Simulation summary

vdW-DF3-opt1 gives ZrRh3Ge2 (P63/mmc) an atomic volume of 15 Å³/atom.

EAM (force field) predicts that MgAu₂AgAl₂ (P3̄m1, no. 164) has an atomic volume of 18 Å³/atom.

DFT (PBEsol) gives Sc₂SbS (Pnma, no. 62) an atomic volume of 21 Å³/atom.

EAM (force field) gives Ag₆Au (Fmmm, no. 69) an atomic volume of 17 Å³/atom.

PET-OMat-S (machine-learned potential) gives TiPdNiAu (I4̄m2, no. 119) an atomic volume of 15 Å³/atom.

DFT (PBEsol) predicts that LaPdAuGe2 (P4/nmm) has an atomic volume of 20 Å³/atom.

DFT (PBEsol) gives TiNbCo4Al2 (P4/mmm) an atomic volume of 12 Å³/atom.

MACE-MPA-0 (machine-learned potential) predicts that CaCuAl (I4/mmm, no. 139) has an atomic volume of 22 Å³/atom.